{"compound": "Cl at the Σ9 symmetric tilt boundary with GB plane (221) and tilt axis [1-10] in bcc Mo", "system": "most favorable interstitial site, 1 solute per 0.89 nm² of boundary", "method": "DFT (r2SCAN)", "remark": "this method missed its lab check", "solute binding energy relative to a substitutional site in bulk Mo, negative if bound [eV]": -2.31}